Computed values

compound, system, functional, remark, quadrupole coupling eQVzz/h of ²⁷Al [MHz], net spin on the atom (in its Voronoi cell) [electrons]
AlN, "germanium-hydrogen pair (Ge(Al)–H(i)), charge -1, spin 1/2, about Cs symmetry, nucleus: Al with 4 N at 1.85 to 1.90 Å, 3.18 Å from the atom with the most spin", PBEsol on HSE06 geometries, this charge is never the stable one, -3.74, 0.001